DFT results

BaTiO3 in P4mm (tetragonal perovskite structure, in shear on (011) along [100], other stresses relaxed) was studied in r2SCAN (remark: in r2SCAN the structure is unstable, or nearly so, even before it's strained), where its Cauchy shear stress τ under 1.4% shear deformation equals 0.97 GPa, its Cauchy shear stress τ under 1.92% shear deformation equals 1.56 GPa, its Cauchy shear stress τ under 2.4% shear deformation equals 2.15 GPa, its Cauchy shear stress τ under 3.5% shear deformation equals 3.30 GPa, its Cauchy shear stress τ under 7% shear deformation equals 6.93 GPa and its Cauchy shear stress τ under 10.5% shear deformation equals 10.1 GPa. Within RPBE, Nb in Im-3m (in shear on (112) along [11-1], other stresses relaxed) is found to have a Cauchy shear stress τ under 1.4% shear deformation of 0.47 GPa, a Cauchy shear stress τ under 3.5% shear deformation of 1.22 GPa, a Cauchy shear stress τ under 7% shear deformation of 2.03 GPa, a Cauchy shear stress τ under 10.5% shear deformation of 3.38 GPa, a Cauchy shear stress τ under 14% shear deformation of 5.03 GPa and a Cauchy shear stress τ under 17.5% shear deformation of 6.65 GPa. Within r2SCAN, VN in Fm-3m, no. 225 (in shear on (110) along [1-10], other stresses relaxed) (remark: in r2SCAN the structure is unstable, or nearly so, even before it's strained; run without spin, though a magnetic state lies lower at the highest stress) is found to have a Cauchy shear stress τ under 21% shear deformation of 29.7 GPa, a Cauchy shear stress τ under 24.5% shear deformation of 29.0 GPa and a Cauchy shear stress τ under 28% shear deformation of 26.6 GPa. ZnS in F-43m, no. 216 (in shear on (111) along [11-2], other stresses relaxed) was studied in PBEsol, where its Cauchy shear stress τ under 56% shear deformation equals 5.24 GPa. Within r2SCAN, an ordered alloy with Si on 1 of 8 As sites in GaAs in F-43m (neutral Ga8As7Si cell of symmetry F-43m, in shear on (111) along [11-2], other stresses relaxed) is found to have a Cauchy shear stress τ under 1.4% shear deformation of 0.39 GPa, a Cauchy shear stress τ under 3.5% shear deformation of 1.01 GPa, a Cauchy shear stress τ under 7% shear deformation of 1.97 GPa, a Cauchy shear stress τ under 10.5% shear deformation of 2.90 GPa, a Cauchy shear stress τ under 14% shear deformation of 3.73 GPa and a Cauchy shear stress τ under 17.5% shear deformation of 4.44 GPa. Within r2SCAN, CdSe in F-43m, no. 216 (in shear on (111) along [11-2], other stresses relaxed) is found to have a Cauchy shear stress τ under 42% shear deformation of 1.96 GPa, a Cauchy shear stress τ under 45.5% shear deformation of 2.01 GPa, a Cauchy shear stress τ under 47.2% shear deformation of 1.99 GPa and a Cauchy shear stress τ under 49% shear deformation of 1.92 GPa. TaC in Fm-3m (in shear on (110) along [1-10], other stresses relaxed) was studied in RPBE (remark: past the first instability in r2SCAN), where its Cauchy shear stress τ under 10.5% shear deformation equals 26.6 GPa, its Cauchy shear stress τ under 14% shear deformation equals 31.8 GPa, its Cauchy shear stress τ under 17.5% shear deformation equals 34.5 GPa, its Cauchy shear stress τ under 19.4% shear deformation equals 34.8 GPa, its Cauchy shear stress τ under 21% shear deformation equals 34.6 GPa and its Cauchy shear stress τ under 22.8% shear deformation equals 33.9 GPa. Ti<sub>5</sub>Si<sub>3</sub> in P6<sub>3</sub>/mcm, no. 193 (Mn5Si3-type structure, in shear on (01-10) along [2-1-10], other stresses relaxed) was studied in RPBE, where its Cauchy shear stress τ under 1.4% shear deformation equals 1.15 GPa, its Cauchy shear stress τ under 3.5% shear deformation equals 2.89 GPa, its Cauchy shear stress τ under 7% shear deformation equals 5.83 GPa, its Cauchy shear stress τ under 10.5% shear deformation equals 8.79 GPa, its Cauchy shear stress τ under 14% shear deformation equals 11.7 GPa and its Cauchy shear stress τ under 17.5% shear deformation equals 14.3 GPa. Within RPBE, AlN in F-43m (in shear on (111) along [-1-12], other stresses relaxed) (remark: past the first instability in r2SCAN) is found to have a Cauchy shear stress τ under 42% shear deformation of 30.5 GPa. Within r2SCAN, NiSi<sub>2</sub> in Fm-3m, no. 225 (fluorite-type structure, in shear on (001) along [100], other stresses relaxed) is found to have a Cauchy shear stress τ under 19.2% shear deformation of 11.0 GPa, a Cauchy shear stress τ under 20.1% shear deformation of 10.9 GPa, a Cauchy shear stress τ under 21% shear deformation of 10.8 GPa, a Cauchy shear stress τ under 24.5% shear deformation of 11.2 GPa, a Cauchy shear stress τ under 28% shear deformation of 11.0 GPa and a Cauchy shear stress τ under 31.5% shear deformation of 10.8 GPa. Within PBEsol, SrF<sub>2</sub> in Fm-3m, no. 225 (fluorite-type structure, in shear on (001) along [110], other stresses relaxed) is found to have a Cauchy shear stress τ under 21% shear deformation of 5.46 GPa. KTaO3 in Pm-3m (cubic perovskite structure, in shear on (001) along [110], other stresses relaxed) was studied in RPBE (remark: past the first instability in r2SCAN), where its Cauchy shear stress τ under 28% shear deformation equals 27.8 GPa, its Cauchy shear stress τ under 31.5% shear deformation equals 30.7 GPa, its Cauchy shear stress τ under 35% shear deformation equals 32.8 GPa, its Cauchy shear stress τ under 38.5% shear deformation equals 33.9 GPa, its Cauchy shear stress τ under 42% shear deformation equals 33.7 GPa and its Cauchy shear stress τ under 45.5% shear deformation equals 32.4 GPa. Mo<sub>3</sub>Si in Pm-3n, no. 223 (Cr3Si-type structure, in shear on (011) along [100], other stresses relaxed) was studied in PBEsol, where its Cauchy shear stress τ under 1.4% shear deformation equals 1.63 GPa, its Cauchy shear stress τ under 3.5% shear deformation equals 4.07 GPa, its Cauchy shear stress τ under 7% shear deformation equals 8.12 GPa, its Cauchy shear stress τ under 10.5% shear deformation equals 12.0 GPa, its Cauchy shear stress τ under 14% shear deformation equals 15.6 GPa and its Cauchy shear stress τ under 17.5% shear deformation equals 18.6 GPa. PdSi in Pnma, no. 62 (MnP-type structure, axes b < a < c, in shear on (001) along [010], other stresses relaxed) was studied in PBEsol (remark: the structure may change to another form before the highest stress; past the first instability in r2SCAN), where its Cauchy shear stress τ under 31.5% shear deformation equals 7.03 GPa. SiO2 in P41212 (α-cristobalite structure, in shear on (010) along [100], other stresses relaxed) was studied in r2SCAN (remark: past the first instability in r2SCAN), where its Cauchy shear stress τ under 56% shear deformation equals 17.0 GPa. Within PBEsol, MoP in P-6m2 (WC-type structure, in shear on (0001) along [1-100], other stresses relaxed) is found to have a Cauchy shear stress τ under 21% shear deformation of 22.4 GPa. ZrN in Fm-3m, no. 225 (under a constant hydrostatic tension of 2 GPa, in shear on (110) along [1-10], other stresses relaxed, stress and strain counted from the hydrostatic state) was studied in PBEsol, where its Cauchy shear stress τ under 1.4% shear deformation equals 3.05 GPa, its Cauchy shear stress τ under 3.5% shear deformation equals 7.66 GPa, its Cauchy shear stress τ under 7% shear deformation equals 15.1 GPa and its Cauchy shear stress τ under 10.5% shear deformation equals 21.4 GPa. Within PBEsol, Pd2Al3 in P-3m1 (D513 structure, in shear on (0001) along [-12-10], other stresses relaxed) (remark: the indices depend on the axes' setting, which may be turned 180° about c from the usual one) is found to have a Cauchy shear stress τ under 1.4% shear deformation of 0.97 GPa, a Cauchy shear stress τ under 3.5% shear deformation of 2.39 GPa, a Cauchy shear stress τ under 7% shear deformation of 4.66 GPa, a Cauchy shear stress τ under 10.5% shear deformation of 6.83 GPa, a Cauchy shear stress τ under 14% shear deformation of 8.52 GPa and a Cauchy shear stress τ under 17.5% shear deformation of 9.45 GPa. Within r2SCAN, CdS in P6<sub>3</sub>mc, no. 186 (wurtzite structure, in shear on (0001) along [1-100], other stresses relaxed) is found to have a Cauchy shear stress τ under 21% shear deformation of 2.47 GPa, a Cauchy shear stress τ under 24.5% shear deformation of 2.64 GPa, a Cauchy shear stress τ under 28% shear deformation of 2.73 GPa, a Cauchy shear stress τ under 31.5% shear deformation of 2.69 GPa and a Cauchy shear stress τ under 35% shear deformation of 2.43 GPa. AlFe in Pm-3m, no. 221 (in shear on (110) along [001], other stresses relaxed) was studied in PBEsol (remark: past the first instability in r2SCAN), where its Cauchy shear stress τ under 17.5% shear deformation equals 21.1 GPa, its Cauchy shear stress τ under 21% shear deformation equals 22.5 GPa, its Cauchy shear stress τ under 24.5% shear deformation equals 23.0 GPa, its Cauchy shear stress τ under 28% shear deformation equals 22.8 GPa and its Cauchy shear stress τ under 31.5% shear deformation equals 22.1 GPa. Ru2Al3 in I4/mmm (Os2Al3-type structure, in shear on (001) along [010], other stresses relaxed) was studied in RPBE, where its Cauchy shear stress τ under 21% shear deformation equals 14.4 GPa, its Cauchy shear stress τ under 24.5% shear deformation equals 14.4 GPa and its Cauchy shear stress τ under 28% shear deformation equals 13.1 GPa. Within PBEsol, TiSi<sub>2</sub> in P6<sub>2</sub>22, no. 180 (C40 structure, in shear on (0001) along [01-10], other stresses relaxed) is found to have a Cauchy shear stress τ under 21% shear deformation of 13.5 GPa, a Cauchy shear stress τ under 24.5% shear deformation of 14.7 GPa, a Cauchy shear stress τ under 25.4% shear deformation of 14.7 GPa, a Cauchy shear stress τ under 26.2% shear deformation of 14.2 GPa and a Cauchy shear stress τ under 28% shear deformation of 13.8 GPa. Within RPBE, Hf in P6<sub>3</sub>/mmc, no. 194 (in shear on (0001) along [1-100], other stresses relaxed) is found to have a Cauchy shear stress τ under 14.8% shear deformation of 5.55 GPa, a Cauchy shear stress τ under 15.8% shear deformation of 5.52 GPa and a Cauchy shear stress τ under 17.5% shear deformation of 5.02 GPa. Within PBEsol, an ordered alloy formed by replacing 1 out of every 16 Ge atoms with C in Ge in Fd-3m, no. 227 (neutral Ge15C cell of symmetry F-43m, in shear on (111) along [11-2], other stresses relaxed) is found to have a Cauchy shear stress τ under 1.4% shear deformation of 0.55 GPa, a Cauchy shear stress τ under 3.5% shear deformation of 1.32 GPa, a Cauchy shear stress τ under 7% shear deformation of 2.45 GPa, a Cauchy shear stress τ under 10.5% shear deformation of 3.33 GPa, a Cauchy shear stress τ under 14% shear deformation of 3.94 GPa and a Cauchy shear stress τ under 17.5% shear deformation of 4.20 GPa.